Computed values

Within RS-DDH+SOC, InBiTe₂ (space group R3m) (remark: doubtful: the gap is so narrow that the bands may be crossed or inverted) is found to have a theoretical band gap of 0.10 eV.

Within r²SCAN, Cu2CdGeS2Te2 (space group Fmm2) (remark: without LO-TO splitting) is found to have an ω_max(Γ) of 312 cm^-1.

Within r²SCAN, K₂RbPS₄ (space group I4̄2m) is found to have an enthalpy of formation of -1.13 eV atom⁻¹.

B19 VPt (space group Pmma) (+0.8% strain applied along the [010] axis) was studied in HSE, where its frequency of the lowest Γ-point optical mode (negative values denote imaginary frequencies) equals -66.91 cm^-1.

Within GGA-PBEsol, CsKNa₃H₅ (space group Cm) (remark: doubtful: the cell and its end members may not have kept one structure) is found to have a ΔH_mix relative to CsK₄H₅ (C2/m) and CsNa₄H₅ (C2/m) of 16.88 meV/atom.

Within PET-OMAD-S (machine-learned potential), InAl₅Sb₆ (space group C222) is found to have an elastic-constant Debye temperature T_D of 264.6 K.

ZnCd3SSe2Te (space group Cm) (+3% uniaxial strain along [010], other dimensions held) was studied in HSE, where its theoretical smallest valence-to-conduction band gap at the same k-point equals 1.397 eV, its ΔE vs. the undeformed cell equals 5.939 meV/atom and its uniaxial tensile stress (negative in compression) equals 2.222 GPa.

Zr2N2Se (space group P63/mmc) (at 8 GPa) was studied in mBJ, where its theoretical band gap equals 0.90 eV.